Computed values

Task: estimate the r2SCAN result for the (110) surface of BN in F-43m.
Answer: surface energy 2.98 J/m²

Q: What does r2SCAN+rVV10 give for the (121) surface of As₄Ga₂HgSn in I-4, tetragonal?
A: The surface energy is 0.70 J/m².

Task: estimate the r2SCAN result for the (211) surface of Co₂Rh in Fd-3m, cubic.
Answer: surface energy 2.47 J/m²

Task: estimate the r2SCAN+rVV10 result for the (10-1) surface of HgZn2In4Se9 in C2.
Answer: surface energy 0.55 J/m²

Task: estimate the r2SCAN result for the (120) surface of Ca4CoN4 in I4/m (remark: perhaps lowered by a distortion).
Answer: surface energy 0.52 J/m²

Task: estimate the r2SCAN result for the (010) surface of Al₂CuN₄P in Pc, monoclinic.
Answer: surface energy 1.74 J/m²

Task: estimate the r2SCAN result for the (011) surface of Mo₅O₈Sr in P2₁/c, monoclinic.
Answer: surface energy 1.11 J/m²

Task: estimate the r2SCAN result for the (10-10) surface of Mn₂Pd₃Zr in P-3m1, trigonal.
Answer: surface energy 1.72 J/m²